Simulation summary

DFT-r2SCAN run on O at the asymmetric 52.2° grain boundary (3 -4 0)/(2 -11 10) (Σ75) in fcc Cu, lowest arrangement found, 2.09 solute atoms per nm² (remark: the solute changed the boundary's structure) finished: shortest O–Cu interatomic distance = 1.93 Å, average Bader partial charge on solute oxygen atoms = -1.10 e, mean Voronoi volume V_Vor per O impurity atom = 9.9 Å3